4H-carborundum, defect pair of chlorine replacing carbon and vanadium replacing silicon, 4H polytype, charge 0, spin 1, on the quasi-cubic site of C and the quasi-cubic site of Si, about Cs symmetry, nucleus: V with 4 C at 1.98 to 2.46 Å and 1 Cl at 2.35 Å, part of the defect and with the most spin by r2SCAN on HSE06 geometries (remark: not checked against measurements) => vanadium-51 quadrupolar coupling CQ -4.73 MHz
wurtzite AlN (P63mc), vanadium (V, which isn't a vacancy) on Al's site, charge -1, spin 3/2, about C1 symmetry, nucleus: V with 4 N at 2.06 to 2.11 Å, part of the defect and with the most spin by r2SCAN on HSE06 geometries (remark: not checked against measurements; the sign means little, as η is near 1) => vanadium-51 quadrupolar coupling CQ 5.48 MHz
corundum (aluminium oxide), vanadium replacing aluminum, charge +1, spin 1/2, about C1 symmetry, nucleus: V with 6 O at 1.80 to 2.00 Å, part of the defect and with the most spin by hybrid DFT (HSE06) (remark: not checked against measurements) => vanadium-51 quadrupolar coupling CQ -9.05 MHz, EFG asymmetry parameter η 0.17
diamond cubic Si (Fd-3m), Au on Si's site next to interstitial vanadium (V, which isn't a vacancy), charge 0, spin 1, about C3v symmetry, nucleus: V with 9 Si at 2.46 to 2.75 Å and 1 Au at 2.58 Å, part of the defect and with the most spin by DD-PBE0 on HSE06 geometries (remark: not checked against measurements) => vanadium-51 quadrupolar coupling CQ -0.71 MHz
anatase TiO2 (I41/amd), vanadium (V, which isn't a vacancy) on Ti's site, charge +2, spin 1/2, about C1 symmetry, nucleus: V with 6 O at 1.69 to 2.09 Å, part of the defect, 2.09 Å from the atom with the most spin by DD-PBE0 on HSE06 geometries (remark: not checked against measurements; a lower, rearranged state exists) => vanadium-51 quadrupolar coupling CQ -3.39 MHz
zinc-blende Si0.5Ge0.5, vanadium replacing silicon, an ordered alloy, charge -1, spin 1, about Td symmetry, nucleus: V with 4 Ge at 2.47 Å, part of the defect and with the most spin by r2SCAN on HSE06 geometries (remark: not checked against measurements) => vanadium-51 quadrupolar coupling CQ 0.00 MHz